Calculated properties

Compound; Symmetry; Functional; ε(0)
Na3LiTe2; P-4m2; GGA-PBEsol; 8.6